Simulation summary

We ran TPSS on a neutral missing Mg atom (site 1 of 7) in orthorhombic SnNiMg14 (space group Amm2, #38) (32-atom cell) and found that its density of states within about 0.4 eV of the Fermi energy is 0.406 states/eV per atom. When double perovskite PtZnLa2O6 is calculated with HSE06, the calculated smallest valence-to-conduction band gap at the same k-point is 3.339 eV. When a neutral Si vacancy (site 1 of 5) in Ge10Si5C (space group P1) (32-atom cell) is calculated with GFN1-xTB (tight binding), the density of states within about 0.4 eV of the Fermi energy is 0.219 states/eV per atom. When a (010)-oriented monoclinic MnOF2 surface (space group P21/c, #14) (4.9 Å film) is calculated with SevenNet-0 (machine-learned potential), the surface formation energy is 0.38 J/m^2. We ran PBEsol on monoclinic In2SrBa2P4 (space group C2/m, #12) and found that its formation energy per atom is -0.82 eV per atom. We ran r2SCAN on a (001)-oriented tetragonal vanadium(III) oxyfluoride surface (space group P41212, #92) (7.6 Å film) and found that its surface formation energy is 1.55 J/m^2. When a Cu-for-Zn substitution in tetragonal ordered Mg0.5Zn0.5O (space group P4/nmm, #129) (1 in 8) is calculated with r2SCAN, the M_tot per cell is 1 μ_B and the max. atomic spin moment m_s is 0.668 μ_B. We ran r2SCAN on a S-for-P substitution in trigonal ordered Ba0.5Sr0.5AgP (space group P-3m1, #164) (1 in 8) and found that its calculated largest gap near E_F is 0.343 eV and its calculated energy of the lowest unoccupied state relative to the highest occupied state is 0.000 eV. When a (100)-oriented tetragonal GaNbZr surface (space group P4/nmm, #129) (9.6 Å film) is calculated with GAM (remark: doubtful: it includes the strain energy of another functional's geometry), the surface formation energy is 2.40 J/m^2. We ran rev-vdW-DF2 on a neutral Ir antisite on the In site in tetragonal InIr2Zr (space group P4/mmm, #123) (32-atom cell, from the pure elements) (remark: doubtful: it includes the strain energy of another functional's geometry) and found that its energy of formation is -1.33 eV. We ran rev-vdW-DF2 on the (11-20) surface of In2CoNiSb2 (space group R3m) (8.7 Å film) and found that its density of states within about 0.2 eV of the Fermi energy is 0.645 states/eV per atom. When a (100)-oriented orthorhombic Ag4SrGe2 surface (space group Cmmm, #65) (4.4 Å film) is calculated with r2SCAN, the workfunction is 3.52 eV. We ran r2SCAN on MnAl6Si2 (space group P-62m) and found that its formation energy per atom is 0.03 eV per atom. We ran HSE06 on a neutral As vacancy in SrBeAsH (space group P3m1) (36-atom cell) and found that its calculated largest gap near E_F is 1.082 eV and its calculated energy of the lowest unoccupied state relative to the highest occupied state is 0.000 eV. When triclinic AlGaMgSe3Te (space group P1, #1) is calculated with HSE06, the volume is 27.3 A^3/atom. When a Cu-for-Ga substitution in hexagonal GaRh3CaGe (space group P-6m2, #187) (1 in 6) is calculated with r2SCAN, the density of states within about 0.4 eV of the Fermi energy is 0.485 states/eV per atom. We ran LDA on La3Pt9ZnB2 (space group P-3m1) and found that its density of states within about 0.4 eV of the Fermi energy is 0.244 states/eV per atom. When monoclinic Cu4MgCaSr2P4 (space group C2/m, #12) is calculated with PET-OMAD-S (machine-learned potential), the formation energy per atom is -0.76 eV per atom. We ran r²SCAN+D3(BJ) on a Cl-for-Br substitution in triclinic PdSe6Br2 (space group P-1, #2) (1 in 6) and found that its a is 4.385 Å, its b is 7.586 Å, its unit-cell edge length c is 8.001 Å, its mean dopant–nearest-neighbour distance is 2.335 Å and its lattice volume change on a per-atom basis is -0.492 %. We ran MACE-MPA-0 (machine-learned potential) on a (11-20)-oriented rhombohedral PtCoIr2 surface (space group R3m, #160) (5.4 Å film) and found that its surface formation energy is 2.48 J/m^2. When the (010) surface of La2CoAg (space group P21/m) (8.9 Å film) is calculated with r2SCAN, the surface formation energy is 0.65 J/m^2. When rhombohedral PtAg3Sr12 (space group R-3, #148) is calculated with SG4 (remark: doubtful: it includes the strain energy of another functional's geometry), the formation energy per atom is -0.15 eV per atom. When the (110) surface of Ti2Pd2AlSb (space group I-42d) (4.3 Å film) is calculated with mBEEF, the workfunction is 4.31 eV. We ran SevenNet-l3i5 (machine-learned potential) on a neutral missing O atom (next to 6 Zn) in monoclinic Zn5MgO6 (space group C2/m, #12) (36-atom cell, from the pure elements) and found that its energy of formation is 4.05 eV. When a neutral missing P atom (site 6 of 6) in trigonal Al4GaInP6 (space group P3m1, #156) (36-atom cell) is calculated with HSE06, the calculated largest gap near E_F is 0.300 eV, the calculated energy of the lowest unoccupied state relative to the highest occupied state is 0.000 eV and the max. atomic spin moment m_s is 0.069 μ_B. We ran LDA on monoclinic Pb11SnAgCuNi6 (space group Pm, #6) (remark: doubtful: it includes the strain energy of another functional's geometry) and found that its formation energy per atom is 0.19 eV per atom. When a (110)-oriented orthorhombic HgIn4Se3 surface (space group Pmn21, #31) (12.0 Å film) is calculated with r²SCAN+D4, the E_vac − E_VBM is 4.37 eV. When Pt3Ag2 (space group R-3m) is calculated with PBEsol (remark: without LO-TO splitting), the top zone-centre optical mode is 190 cm^-1. When a (10-10)-oriented film of Pt2RuSc3 (about 12 Å thick ({211} on the underlying cubic axes), with Cu for the outermost Pt) is calculated with PBEsol, the workfunction is 3.46 eV. When cubic CoLaSrH6 (space group F-43m, #216) is calculated with HSE06 (remark: doubtful: it includes the strain energy of another functional's geometry), the formation energy per atom is -0.57 eV per atom. When the (100) surface of ScPd4Au3 (space group I4/mmm) (4.1 Å film) is calculated with r2SCAN (remark: doubtful), the density of states within about 0.2 eV of the Fermi energy is 0.323 states/eV per atom. When a (110)-oriented orthorhombic SnAuCa4N2 surface (space group Amm2, #38) (5.7 Å film) is calculated with HSE06 (remark: doubtful: it includes the strain energy of another functional's geometry), the surface formation energy is 0.78 J/m^2.